HfZr2TiO8 (I-4), neutral zirconium-site vacancy (V_Zr) (4-fold site), 24-atom cell, from the pure elements by MACE-MPA-0 (machine-learned potential) → formation energy 15.24 eV
hcp Ni (P6_3/mmc), (0001) slab, 4.0 Å film by WC (remark: doubtful: it includes the strain energy of another functional's geometry) → surface energy 2.14 J/m2; vs experiment: Ni (Fm-3m): mean surface energy 2.28 J/m² (crystal-vapor)